Computed values

1. Al2Ni3 [I4/mmm, No. 139], (110) facet: r2SCAN adsorption energy of whole H2O in r2SCAN -0.56 eV
2. gupeiite (triiron silicide), (110) facet: r2SCAN adsorption energy of whole H2O in r2SCAN -0.48 eV
3. Rh6ZnAl5 [Immm], (001) surface: r2SCAN adsorption energy of whole H2O in r2SCAN -0.39 eV
4. Sc5Se6S2 [P2_1, No. 4], (001) facet: r2SCAN adsorption energy of whole H2O in r2SCAN -1.23 eV
5. Bi35In35CdO [Pm, No. 6], (001) facet: r2SCAN adsorption energy of whole H2O in r2SCAN -0.55 eV
6. Au4Zr9C6 [R-3m, No. 166], (0001) facet: r2SCAN adsorption energy of whole H2O in r2SCAN -0.26 eV
7. SnGa2ZnRu4 [P4/mmm, No. 123], (112) facet: r2SCAN adsorption energy of whole H2O in r2SCAN -0.48 eV
8. Cu5Sn2S7 [C2], (112) surface: r2SCAN adsorption energy of whole H2O in r2SCAN -0.38 eV
9. Ca2SnO2 [P4/nmm], (001) surface: r2SCAN adsorption energy of whole H2O in r2SCAN -0.66 eV
10. Pt11Ni13 [P-3m1, No. 164], (0001) facet: r2SCAN adsorption energy of whole H2O in r2SCAN -0.57 eV
11. GaZn3Ir4 [Im-3m, No. 229], (110) facet: r2SCAN adsorption energy of whole H2O in r2SCAN -0.35 eV
12. MoNb4C5 [I4/m, No. 87], (310) facet: r2SCAN adsorption energy of whole H2O in r2SCAN -0.58 eV
13. NaAlSi [P4/nmm], (001) surface: r2SCAN adsorption energy of whole H2O in r2SCAN -0.55 eV
14. NiCo9Fe5Si5 [Pmn2_1, No. 31], (010) facet: r2SCAN adsorption energy of whole H2O in r2SCAN -0.59 eV
15. V11S16 [P-1], (001) surface: r2SCAN adsorption energy of whole H2O in r2SCAN -0.69 eV
16. Ni12Co8Fe3B6 [Fm-3m, No. 225], (111) facet: r2SCAN adsorption energy of whole H2O in r2SCAN -0.80 eV
17. IrW [Pnma, No. 62], (010) facet: r2SCAN adsorption energy of whole H2O in r2SCAN -0.85 eV
18. Pt2Ru3 [P6_3/mmc, No. 194], (0001) facet: r2SCAN adsorption energy of whole H2O in r2SCAN -0.26 eV
19. NiPd4Pt8Al [R-3m], (0001) surface: r2SCAN adsorption energy of whole H2O in r2SCAN -0.38 eV
20. AuTi2C [P-3m1, No. 164], (0001) facet: r2SCAN adsorption energy of whole H2O in r2SCAN -0.25 eV
21. Ga3ZnIrRu3 [R-3m, No. 166], (11-20) facet: r2SCAN adsorption energy of whole H2O in r2SCAN -0.51 eV
22. Au3Ti6N4 [P3m1], (0001) surface: r2SCAN adsorption energy of whole H2O in r2SCAN -0.26 eV
23. Ti8Ge3N6 [P-6m2, No. 187], (0001) facet: r2SCAN adsorption energy of whole H2O in r2SCAN -0.11 eV
24. La3PbSb4Se4S8 [P1, No. 1], (100) facet: r2SCAN adsorption energy of whole H2O in r2SCAN -0.86 eV
25. AuNb2TaC2S [R3m, No. 160], (0001) facet: r2SCAN adsorption energy of whole H2O in r2SCAN -0.28 eV
26. TaNi4Bi [P4/nmm], (001) surface: r2SCAN adsorption energy of whole H2O in r2SCAN -0.14 eV
27. TlPd7 [P4/mmm, No. 123], (112) facet: r2SCAN adsorption energy of whole H2O in r2SCAN -0.37 eV
28. AuTa2Ti [P4/nmm, No. 129], (001) facet: r2SCAN adsorption energy of whole H2O in r2SCAN -0.30 eV
29. ScHf2N3 [P-3m1], (10-12) surface: r2SCAN adsorption energy of whole H2O in r2SCAN -0.69 eV
30. Ti4Au2N3 [P-3m1, No. 164], (0001) facet: r2SCAN adsorption energy of whole H2O in r2SCAN -0.27 eV
31. Ga4Cu3Se8 [I-4m2, No. 119], (001) facet: r2SCAN adsorption energy of whole H2O in r2SCAN -0.57 eV
32. Mg2Pt13Ag5 [C2/m], (001) surface: r2SCAN adsorption energy of whole H2O in r2SCAN -0.34 eV